Computed values

According to harmonic transition-state theory on rev-vdW-DF2, the step Ir(acac)(CO)2* → Ir(CH3C(O)CC(CH3)O)(CO)2* + H* on the (211) surface of iridium precovered with 7.7 CO species per square nanometre (1.82 nm² cell, acac: acetylacetonate) (remark: this method missed its lab check on clean surfaces' barriers; the barrier may be far too high, as the path may not begin at the reactant's lowest pose; may be too fast, as any rise to the separated fragments isn't counted) has a log10(reaction probability per collision from the gas) at 300 °C, site blocking by the layer ignored of 0.0.
According to harmonic transition-state theory on RPBE//rev-vdW-DF2, the reaction Mo(CH2CHCH2)Cp(CO)2* → Mo(cyclo[CCHCHCHCH])(CH2CHCH2)(CO)2* + H* on Mo(321) precovered with 6.6 CO per nm² (supercell area of 1.67 nm²) (remark: the barrier may be far too high, as the path may not begin at the reactant's lowest pose; the barrier may be too low, as DFT didn't follow the whole path; any barrier to entering the layer is left out; may be too fast, as any rise to the separated fragments isn't counted) has a log10(reaction probability per collision from the gas) at 300 °C, site blocking by the layer ignored of -13.8.
At the harmonic transition-state theory on r2SCAN+rVV10//rev-vdW-DF2 level, Ru(acac)2(CO)2* → Ru(CH3C(O)CHC(CH2)O)(acac)(CO)2* + H* on Si-modified Ru(0001) (Si coverage 12.6 nm⁻²) (1.59 nm² cell, acac: acetylacetonate) (remark: the same calculation in rev-vdW-DF2 missed its lab check on clean surfaces' barriers; the layer has a lower arrangement that the search missed; the search may have missed a lower arrangement of the layer; DFT didn't follow the whole path; may be too fast, as any rise to the separated fragments isn't counted) shows a reactive sticking coefficient at 300 °C (log10) of -0.5.
At the harmonic transition-state theory on rev-vdW-DF2 level, CH3OH* → CH2OH* + H* on Rh(211) precovered with 1.7 hfac nm⁻² (1.78 nm² cell, hfac: hexafluoroacetylacetonate) (remark: this method missed its lab check on clean surfaces' barriers; the layer has a lower arrangement that the search missed; the layer rearranges into a higher form than its reference, and a lower one may exist; the search may have missed a lower arrangement of the layer; any barrier to entering the layer is left out) shows a log10(reaction probability per collision from the gas) at 300 °C, site blocking by the layer ignored of 0.0.
At the harmonic transition-state theory on r2SCAN+rVV10//rev-vdW-DF2 level, RuCl4* → RuCl3* + Cl* on RuAl(100), Al-terminated, 4.7 C2H5 nm⁻² precoverage (supercell area of 1.07 nm²) (remark: the same calculation in rev-vdW-DF2 missed its lab check on clean surfaces' barriers; the barrier may be too high, as the path starts above the reactants' lowest state; the layer rearranges into a higher form than its reference, and a lower one may exist; may be too fast, as any rise to the separated fragments isn't counted; may be bound too weakly, as this method favours another spin) shows a log10(reaction probability per collision from the gas) at 300 °C, site blocking by the layer ignored of 0.0.
According to harmonic transition-state theory on r2SCAN+rVV10//rev-vdW-DF2, the dissociation of adsorbed SiH3CH3 into adsorbed SiH2CH3 and H on F-covered, Si-terminated tetragonal WSi2(112) (16.9 F nm⁻²) (supercell area of 1.24 nm²) (remark: the same calculation in rev-vdW-DF2 missed its lab check on clean surfaces' barriers; the layer has a lower arrangement that the search missed; the surface itself rearranges; counts from the reactant's rearranged layer; the top may be too high, as its layer is in a higher form than the reactant's; may include a further rebuilding of the surface) has a log10(reaction probability per collision from the gas) at 300 °C, site blocking by the layer ignored of -16.2.
According to harmonic transition-state theory on r2SCAN+rVV10//rev-vdW-DF2, the reaction TiCpCl3* → Ti(cyclo[CCHCHCHCH])Cl3* + H* on Al-terminated Al3Ti(110) precovered with 17.1 H per nm² (supercell area of 1.4 nm²) (remark: the same calculation in rev-vdW-DF2 missed its lab check on clean surfaces' barriers; the surface itself rearranges; the layer rearranges into a higher form than its reference, and a lower one may exist; the search may have missed a lower arrangement of the layer; any barrier to entering the layer is left out; may be too fast, as any rise to the separated fragments isn't counted) has a log10(reaction probability per collision from the gas) at 300 °C, site blocking by the layer ignored of -3.4.
At the harmonic transition-state theory on optB88-vdW//rev-vdW-DF2 level, the reaction Co(CH2CHCH2)(CO)3* → Co(CO)3* + CH2CHCH2* on Co/Si-terminated CoSi(100) precovered with 5.1 I per nm² (1.56 nm² cell) (remark: the same calculation in rev-vdW-DF2 missed its lab check on clean surfaces' barriers; any barrier to entering the layer is left out; may be too fast, as any rise to the separated fragments isn't counted) shows a log10(reaction probability per collision from the gas) at 300 °C, site blocking by the layer ignored of -8.5.
According to harmonic transition-state theory on RPBE//rev-vdW-DF2, the reaction Si2Cl6* → SiCl2SiCl3* + Cl* on Si-terminated NbSi2(10-12) precovered with 6.5 CH3 per nm² (1.53 nm² cell) (remark: the surface itself rearranges; the layer rearranges into a higher form than its reference, and a lower one may exist; may include a further rebuilding of the surface; any barrier to entering the layer is left out; no saddle, and the path may rise further; may be too fast, as any rise to the separated fragments isn't counted) has a log10(reaction probability per collision from the gas) at 300 °C, site blocking by the layer ignored of -36.0.
At the harmonic transition-state theory on rev-vdW-DF2 level, the reaction Al(CH3CH(CH2)CH3)3* → Al(CH3CH(CH2)CH3)2* + CH3CH(CH2)CH3* on Al/Sc-terminated Al3Sc(111) precovered with 5.4 I per nm² (2.03 nm² cell) (remark: this method missed its lab check on clean surfaces' barriers; the saddle has no imaginary mode on a rigid slab; any barrier to entering the layer is left out; may be too fast, as any rise to the separated fragments isn't counted) shows a log10(reaction probability per collision from the gas) at 300 °C, site blocking by the layer ignored of -8.3.